In4SbSe3 [I4/mmm], +1% biaxial strain in the (001) plane; DFT-LDA; density of states within about 0.2 eV of the Fermi level 0.367 states/eV per atom
CaAgS2 [P4/mmm]; GGA-PBEsol; density of states within about 0.2 eV of the Fermi level 0.324 states/eV per atom; mean Fermi velocity 6.652 10⁵ m/s
Y2CrRu2 [Immm]; r²SCAN; density of states within about 0.2 eV of the Fermi level 0.831 states/eV per atom; shear modulus (Hill average) 36.58 GPa; Young's modulus (Hill average) 100.2 GPa; Poisson's ratio (Hill average) 0.370; longitudinal speed of sound in a polycrystal 4.888 km/s; transverse speed of sound in a polycrystal 2.220 km/s
U2NBiS2 [P-4m2]; PBEsol+SOC (remark: doubtful); density of states within about 0.2 eV of the Fermi level 1.466 states/eV per atom; largest spin moment on one atom 1.544 μB; largest orbital moment on one atom, in size 1.883 μB
MgTaPdAu [P4mm]; SCAN+rVV10; density of states within about 0.2 eV of the Fermi level 0.566 states/eV per atom; mean Fermi velocity 5.590 10⁵ m/s
Sc3HfCo4 [Pmmm], -1.5% biaxial strain in the (001) plane; r²SCAN; density of states within about 0.2 eV of the Fermi level 0.341 states/eV per atom; spin polarisation near the Fermi level 42.97 %; largest spin moment on one atom 1.017 μB
Zr2Co3Ni [R-3m], +0.75% biaxial strain in the (10-10) plane; mBEEF; density of states within about 0.2 eV of the Fermi level 1.237 states/eV per atom
CoAg4Cu3 [P3m1], -0.75% biaxial strain in the (10-10) plane; r²SCAN; density of states within about 0.2 eV of the Fermi level 0.383 states/eV per atom; spin polarisation near the Fermi level -28.15 %; largest spin moment on one atom 2.054 μB; energy relative to the unstrained cell 0.733 meV/atom; mean in-plane stress, positive in tension -1.120 GPa